Computed values

bare (0001)-oriented ruthenium surface, ordered monolayer of the phosphonic acid C8H19O3P (R-PO(OH)2 → RPO3* + H2, R = octyl), packing density 3.17 molecules/nm², 1 per supercell / rev-vdW-DF2 (remark: this kind of calculation missed its lab check; such changes were mostly too negative) / change in work function on coating -0.99 eV
bare Au(111), ordered monolayer of the phosphonic acid C8H19O3P (R-PO(OH)2 → RPO3H* + ½ H2, R = octyl), 4.58 molecules per nm², 1 per cell / optB88-vdW on rev-vdW-DF2 geometries (remark: this kind of calculation missed its lab check; such changes were mostly too negative; noisy by about 0.05 eV; without the herringbone reconstruction) / change in work function on coating -1.13 eV
bare (111)-oriented platinum surface, ordered monolayer of the thiol C11H24S (R-SH → RS* + ½ H2, R = undecyl), packing density 4.28 molecules/nm², 2 per supercell / rev-vdW-DF2 (remark: this kind of calculation missed its lab check; such changes were mostly too negative) / change in work function on coating -2.28 eV
bare (111)-oriented iridium surface, ordered monolayer of the phosphonic acid C8H19O3P (R-PO(OH)2 → RPO3H* + ½ H2, R = octyl), packing density 4.49 molecules/nm², 2 per supercell / r2SCAN+rVV10 on rev-vdW-DF2 geometries (remark: this kind of calculation missed its lab check; such changes were mostly too negative) / change in work function on coating -2.39 eV
bare TiN(100), ordered monolayer of the amine C8H19N (R-NH2 → RNH2*, R = octyl), 3.74 molecules per nm², 1 per cell / BEEF-vdW on rev-vdW-DF2 geometries (remark: this kind of calculation missed its lab check; such changes were mostly too negative) / change in work function on coating -1.17 eV
bare Ag(111), ordered monolayer of the thiol C4H10S (R-SH → RS* + ½ H2, R = butyl), 5.56 molecules per nm², 2 per cell / optB88-vdW on rev-vdW-DF2 geometries (remark: this kind of calculation missed its lab check; without the metal adatoms that real thiolates bind; such changes were mostly too negative; noisy by about 0.05 eV) / change in work function on coating -0.91 eV
bare rutile TiO2(110), ordered monolayer of the thiol C12H26S (R-SH → RS* + H*, R = dodecyl, H* on a surface anion), packing density 2.61 molecules/nm², 1 per supercell / optB88-vdW on rev-vdW-DF2 geometries (remark: this kind of calculation missed its lab check; sensitive to the slab's thickness; such changes were mostly too negative) / change in work function on coating (the step in the vacuum level, with no band bending) -0.75 eV
bare α-Al2O3(0001), ordered monolayer of the carboxylic acid C13H23F3O2 (R-COOH → RCOO* + H*, R = 12,12,12-trifluorododecyl, H* on a surface anion), 2.56 molecules per nm², 1 per cell / BEEF-vdW on rev-vdW-DF2 geometries (remark: this kind of calculation missed its lab check; such changes were mostly too negative) / change in work function on coating (the step in the vacuum level, with no band bending) -0.96 eV